gaseous Al(NCO)2, name: bis(isocyanato)aluminium by B2GP-PLYP-D3(BJ)//ωB97X-D3(BJ) (remark: not checked against measurements) -> vertical ionization potential 8.65 eV, adiabatic IE 7.58 eV, electron affinity (vertical) 1.75 eV, AEA 2.31 eV, vertical detachment energy of the anion 2.86 eV
0.25 ML O(hcp)/Ru(0001)-(2×2), Hf atom (bonded to 4 O, and to O and Ru of the surface) of intact adsorbed Hf(OMe)4, areal coverage of 0.99 per square nanometer by PBEsol ΔSCF on r²SCAN+rVV10 geometries (remark: its lab check passed, but had no case like this; its calibration, in a metal, may not carry over; less sure for a transition metal in a compound) -> binding energy Eb of the hafnium 4f7/2 level with respect to the Fermi energy after calibration to one experimental line 15.22 eV
gas-phase reaction MoH2Cp2 + SiH3OH → MoH(OSiH3)Cp2 + H2, second reactant: a molecular model of a lone silanol, in its smallest model; surface modeled: silica by ωB97M-V//ωB97X-D3(BJ) (remark: not checked against measurements) -> ΔH of reaction at 298 K 6.5 kJ mol⁻¹, molar Gibbs energy change on reaction at 100 °C and a pressure of 1 bar 28.1 kJ mol⁻¹, molar Gibbs energy change on reaction at 200 °C and a pressure of 1 bar 33.9 kJ mol⁻¹, molar Gibbs energy change on reaction at 300 °C and a pressure of 1 bar 39.6 kJ mol⁻¹, molar Gibbs energy change on reaction at 400 °C and a pressure of 1 bar 45.1 kJ mol⁻¹
an adlayer of atomic Cl on Si-terminated TiSi(210) (axes b < c < a), 0.97 nm² cell by rev-vdW-DF2 -> Φ at 4.1 adsorbates per nm² 5.98 eV, mean Bader charge per adsorbate at 4.1 per nm² -0.53 e, Φ at 6.2 adsorbates per nm² 5.84 eV, mean Bader charge per adsorbate at 6.2 per nm² -0.58 e, Φ at 7.2 adsorbates per nm² 5.59 eV, mean Bader charge per adsorbate at 7.2 per nm² -0.61 e
bare Rh(111), B atom (in BCl2; bonded to 2 Cl, and to 2 Rh of the surface) of reacted BCl3 (split into BCl2 (on Rh) and Cl (on Rh)), coverage 1.01 per nm² by r²SCAN ΔSCF on r²SCAN+rVV10 geometries (remark: its lab check passed, but had no case like this; other products may be lower) -> binding energy Eb of the boron 1s level with respect to the Fermi energy after calibration to one experimental line 189.87 eV
short-circuited TaC(111)/Al₀.₆₇Sc₀.₃₃N(0001)/TaC(111) capacitor with a wurtzite film and Ta-terminated electrodes, single-domain film 8 cation planes thick, atomically sharp contacts, less abundant cation ordered in zigzag chains, rock-salt TaC strained to match the film, interface at the tail of the polarization vector by r²SCAN+rVV10 (remark: not checked against measurements) -> interface distance d from the film's terminal cations to the electrode's first atomic layer 2.57 Å, buckling of the first electrode layer 0.03 Å, areal charge density σ of the nearer electrode half from Bader analysis 3.45 e/nm², mean Bader charge q_Bader of the film's outermost N -2.12 e, furthest extent of the film's nitrogen beyond its last cation layer towards the electrode 0.51 Å
gas-phase silylation Rh(hfac)(CO)2 + SiH4 → Rh(SiH3)(CO)2 + Hhfac, Hhfac: hexafluoroacetylacetone (enol), hfac: hexafluoroacetylacetonate by ωB97X-D3(BJ) -> entropy of reaction at 298 K and 1 bar 64.5 J/(mol K), ΔZPE_rxn 7.5 kJ mol⁻¹
diamond-cubic Ge in Fd-3m, Cu on Ge's site, charge -3, no free-carrier scattering, 1e20 defects/cm³ by PBEsol (partly with r²SCAN force constants) + T-matrix and Boltzmann transport (remark: the same calculation in r2SCAN missed its lab check on dopants that give free carriers; from a small supercell, whose images affect the defect strongly; the host's gap nearly or wholly closes in this functional; sensitive to a small gap between the defect's levels) -> mean inverse phonon lifetime at 0.5 THz from defect-induced force-constant changes alone 0.11 ns⁻¹, mean inverse phonon lifetime at 1 THz from defect-induced force-constant changes alone 2.3 ns⁻¹, mean inverse phonon lifetime at 1.5 THz from defect-induced force-constant changes alone 34 ns⁻¹, mean inverse phonon lifetime at 2 THz from defect-induced force-constant changes alone 100 ns⁻¹, mean inverse phonon lifetime at 3 THz from defect-induced force-constant changes alone 59 ns⁻¹, mean inverse phonon lifetime at 4 THz from defect-induced force-constant changes alone 6.8 ns⁻¹
Si2N2O in Cmc21, vacancy of O next to a vacancy of Si, charge 0, spin 1, about C1 symmetry, nucleus: Si with 1 O at 1.63 Å and 3 N at 1.69 to 1.74 Å, 1.69 Å from the atom with the most spin, the lower in isotropic coupling's size of 2 such by hybrid DFT (HSE06) (remark: the ground state is unsure; the isotropic part lacks core polarization) -> isotropic part of the ²⁹Si hyperfine tensor 15.5 MHz, axial spin-dipolar term b of the ²⁹Si A-tensor (A∥ = a_iso + 2b) -1.28 MHz
cubic boron arsenide, Fe on the B site (Fe_B), 1×10²⁰ cm⁻³ of defects in the +1 charge state, neglecting phonon-carrier scattering by PBEsol (partly with r²SCAN force constants) + T-matrix and Boltzmann transport (remark: the same calculation in r2SCAN missed its lab check on dopants that give free carriers; from a small supercell, whose images affect the defect strongly) -> ⟨τph-def⁻¹⟩ at 1.5 THz 0.37 ns⁻¹, ⟨τph-def⁻¹⟩ at 2 THz 1.4 ns⁻¹, ⟨τph-def⁻¹⟩ at 3 THz 38 ns⁻¹, ⟨τph-def⁻¹⟩ at 4 THz 90 ns⁻¹, ⟨τph-def⁻¹⟩ at 6 THz 52 ns⁻¹, ⟨τph-def⁻¹⟩ at 8 THz 30 ns⁻¹
am-SiO₂ with a surface OH concentration of 4.1 per nm², Cl atom (bonded to In; one of 2 alike) of intact adsorbed InCl3, areal coverage of 0.69 per square nanometer by PBEsol ΔSCF on r²SCAN+rVV10 geometries (remark: its lab check passed, but had no case like this; one small patch, and a learned potential made the glass; the surface is metastable, as it has a lower form) -> Cl 2p3/2 BE (vs. E_vac of the adsorbate-free surface, one-point calibration to experiment) 204.66 eV
fcc Cu symmetric tilt Σ5 (210)/[001] GB with Au solute, one segregated atom for every 0.86 nm² of boundary by RPBE (remark: the same calculation in r2SCAN missed its lab check) -> solute binding energy at the most stable site relative to a substitutional site in bulk Cu, negative if bound -0.47 eV
gaseous Se(OH)(OMe)⁻, doublet, anion of: hydroxo(methoxo)selenium by ωB97X-D3(BJ) -> ZPE correction 1.443 eV, lowest harmonic frequency 58 cm⁻¹, highest harmonic vibrational frequency 3869 cm⁻¹
dissociation of adsorbed TiHBr₃ into TiBr₃* and H* on Al-terminated Al₃Ti(110) by optB88-vdW//rev-vdW-DF2 (remark: this method puts whole depositions too far uphill; the program warned about an electronic state) -> reaction energy at infinite separation of the adsorbed species 0.38 eV
non-crystalline In–Ga–Zn oxide with [In]:[Ga]:[Zn] = 4:1:1, In atom (bonded to 5 O; to 6 O without the defect; 2.33 Å from the defect) at an O vacancy (charge +2; the missing O was bonded to 3 In and 1 Ga; nearest metals In at 2.2 Å, In at 2.3 Å, In at 2.4 Å, Ga at 2.4 Å and In at 3.1 Å) by LAK on r²SCAN geometries (remark: such values missed their lab check, which had only other elements; a learned potential made the glass; the sign means little, as η is near 1) -> indium-115 quadrupolar coupling C_Q 118 MHz
gaseous [(InCl3)2]⁺, doublet, cation of: indium trichloride dimer by ωB97X-D3(BJ) -> ZPE correction 0.225 eV, lowest harmonic frequency 51 cm⁻¹, highest harmonic vibrational frequency 442 cm⁻¹
orthorhombic Ga9 Pt2 Y3 in Immm, #71, relaxed using the r2SCAN functional, a the shortest axis and c the longest by HSE06 + Boltzmann transport with a constant mean free path (remark: the same calculation in r2SCAN missed its lab check; so anisotropic that a polycrystal's value can lie far from the mean) -> Hall carrier concentration nH at 295 K (from the magnitude of the mean RH) 3.21 ×10²² cm⁻³, Hall-effect mobility at 295 K per nm of carrier mean free path 0.951 cm² V⁻¹ s⁻¹
amorphous InZnO_x (In/Zn = 1/1), O atom (bonded to 3 In; 3.35 Å from the defect) at an O vacancy holding one H (charge -1; as H on metal; the missing O was bonded to 4 In; nearest metals In at 1.9 Å, In at 2.1 Å, In at 2.3 Å, In at 2.6 Å and Zn at 3.1 Å) by DFT (r2SCAN) (remark: not checked against measurements; a learned potential made the glass; it may ionize in a larger cell; metals trap two of the electrons, and in HSE06 such forms are almost never as stable as charge +1; without the cell's charged background, about 0.2 eV higher per unit of positive charge; with the core hole its sign may differ) -> O 1s binding energy shift in the initial-state approximation, relative to the O mean in the pristine film -0.17 eV, initial-state O 1s core-level binding energy shift relative to the same atom in the defect-free structure -0.12 eV
N on S's site beside a vacancy of S across the layer in free-standing monolayer 2H-WS2 by hybrid DFT (HSE06) (remark: a lower bound, as the guest's own compounds aren't counted; not checked against measurements) -> formation energy at q = 0 under tungsten-rich conditions with N₂ gas as the nitrogen source 1.84 eV, formation energy at q = 0 under sulfur-rich conditions with N₂ gas as the nitrogen source 4.59 eV
polar o-Hf₀.₅Zr₀.₅O₂ with 6.25% of the cations replaced by Y and 1.56% of the O sites left vacant as compensation, on a (001) polar-phase template at -3% epitaxial strain, in its own energetically favored orientation, one Hf₁₅Zr₁₅Y₂O₆₃ quasirandom configuration by HSE06 on r²SCAN+rVV10 geometries (remark: not checked against measurements) -> theoretical bandgap (counting any defect levels) 5.0 eV
splitting of Si(OSiH₃)(SiH₃)₂-SiH₃ (a cluster standing in for silicon buried under its native oxide film) at its Si-Si bond by OH⁻ dissolved in water, extra explicit waters: 3, etchant: 1 M, mechanism: associative by ωB97M-V/C-PCM//B3LYP-D4 (remark: this method missed its lab check) -> Gibbs free energy of the reactant complex relative to the separated reactants at 25 °C 41.3 kJ mol⁻¹, Gibbs free energy at 25 °C of adduct intermediate Int1 referenced to the infinitely separated reactants 7.9 kJ mol⁻¹, ΔG‡ of TS2 (Si–Si scission, 25 °C) measured from the separated reactants 28.8 kJ mol⁻¹, ΔG(IM2) relative to isolated reactants (bond cleaved, new group on central atom, T = 25 °C) 2.7 kJ mol⁻¹, ΔGPC relative to isolated reactants (T = 25 °C) -104.3 kJ mol⁻¹
transition state for the gas-phase protolysis reaction NbCl₅ + N₂H₄ → Nb(NH₂NH)Cl₄ + HCl, spin multiplicity 1, reaction step 1/2 by ωB97X-D3(BJ) -> r_H–Cl (bond formed during the reaction) 2.00 Å, bond order (Mayer) of the H–Cl bond formed on going from reactants to products 0.24
gaseous Cu4(C3H5O2)3(O2CCF3) (C3H5O2 has SMILES CCC(=O)[O-]), from the crystal with space group P-1, 2 formula units per primitive cell, an ordered model of a disordered crystal by rev-vdW-DF2 -> dipole moment magnitude 3.77 D, mean bond length ⟨d(Cu–O)⟩ 1.858 Å, mean bridged Cu-Cu distance 2.638 Å
tetragonal (P42/nmc) ZrO₂:Gd with Gd at a cation-site fraction of 18.8% and compensating V_O at an O-site fraction of 4.69%, fully relaxed Zr₂₆Gd₆O₆₁ supercell, one special quasi-random structure by DFT (LDA) (remark: the same calculation in r2SCAN+rVV10 missed its lab check; the tetragonal cell is distorted, and is tetragonal only on average; nearer to cubic than to tetragonal) -> average clamped static dielectric constant 31.6, lowest principal static κ at fixed strain 29.2, intermediate principal value of the clamped static dielectric tensor 31.4, largest eigenvalue of the static dielectric tensor at fixed strain 34.3
monoclinic HfO2 in P21/c, Os on Hf's site, net spin 1 μB at charge +3 and 2 μB at charge +2 by hybrid DFT (HSE06) (remark: the host also self-traps holes; such barriers missed their lab check, and real ones can be far lower) -> classical h⁺ capture barrier (CCD curve crossing, q_initial = +2) 0.04 eV, hole capture barrier from Marcus theory (initial charge state +2) 0.05 eV
cubic boron nitride (BN) in F4̄3m, #216, N vacancy at the intrinsic stacking fault on (111), charge state +1 by DFT (r2SCAN) (remark: not checked against measurements) -> dopant segregation energy at the site closest to the fault plane, taken from the side of the polar fault with the lower dopant energy, negative values meaning segregation is favored 0.226 eV, dopant segregation energy at the most favorable site near the fault, taken from the side of the polar fault with the lower dopant energy, negative values meaning segregation is favored 0.044 eV
missing oxygen atom in amorphous Ga-Zn oxide with an Ga-to-Zn atomic ratio of 2:1, model 2 (168 atoms/cell) by DD-PBE0 + transition-state theory with r²SCAN prefactors (remark: a learned potential made the glass; not checked against measurements) -> log D (base 10, D in cm²/s) at 100 °C with EF pinned at the CBM and trapping in the 0 charge state -45.3, log D (base 10, D in cm²/s) at 200 °C with EF pinned at the CBM and trapping in the 0 charge state -35.7, log D (base 10, D in cm²/s) at 300 °C with EF pinned at the CBM and trapping in the 0 charge state -29.4, log D (base 10, D in cm²/s) at 400 °C with EF pinned at the CBM and trapping in the 0 charge state -25.0
dissociation of adsorbed CH₃CH₂CH₂ into adsorbed CH₃CHCH₂ and H on Ir(211) by RPBE//rev-vdW-DF2 (remark: not checked against measurements) -> reaction energy at infinite separation of the adsorbed species -0.59 eV
polar o-HfO₂ with 6.25% of the cations replaced by Al and 1.56% of the O sites left vacant as compensation, (001) film, -1% biaxial strain, one Hf₃₀Al₂O₆₃ SQS by r²SCAN+rVV10 -> average QTAIM atomic charge of Al 2.60 e, average QTAIM atomic charge of Hf 2.73 e, average QTAIM atomic charge of O -1.38 e
pristine Co(0001) compared to a-SiO₂ with a surface OH density of 4.1 per nm², initial uptake of bis(cyclopentadienyl)cobalt after the inhibitor bis(dimethylamino)dimethylsilane (100 Pa; a full layer wherever it stays), precursor pressure of 10 Pa by transition-state theory on optB88-vdW//r²SCAN+rVV10 (no better than guessing on published processes) (remark: r2SCAN+rVV10 missed its lab check on sticking probabilities; first steps on ideal surfaces, not a film's selectivity; one patch of a glass that a learned potential made; the slab has a lower form; this approach missed its lab check on selectivity; uptake on Co(0001) may be too high; uptake on SiO2 may be too high) -> log10 of the relative uptake rate on Co(0001) versus SiO₂ at 150 °C 24.3, log10 of the relative uptake rate on Co(0001) versus SiO₂ at 250 °C 20.6, log10 of the relative uptake rate on Co(0001) versus SiO₂ at 350 °C 18.1
non-crystalline In–Ga–Zn oxide with [In]:[Ga]:[Zn] = 1:3:6, O atom (neighbours Ga at 1.85 Å (which has 3 O), Ga at 1.88 Å (4 O), Zn at 1.98 Å (5 O); 2.97 Å from the defect) at an O vacancy (charge +1; the missing O was bonded to 1 In, 1 Ga and 1 Zn; nearest metals Ga at 2.1 Å, In at 2.1 Å, Zn at 2.5 Å, Zn at 3.2 Å and Ga at 3.4 Å) by DFT (r2SCAN) (remark: a learned potential made the glass; this form is never the stable one in HSE06) -> s contribution to the local spin moment in the PAW sphere 0.008 electrons, p spin population ρp inside the atom's PAW sphere 0.055 electrons
non-crystalline In–Ga–Zn oxide with [In]:[Ga]:[Zn] = 2:1:3, In atom (bonded to 6 O at 2.11 to 2.46 Å), sample 1, generated by quenching, no defect introduced by HSE06 on r²SCAN geometries (remark: such values missed their lab check, which had only other elements; a learned potential made the glass) -> indium-115 quadrupolar coupling C_Q -142 MHz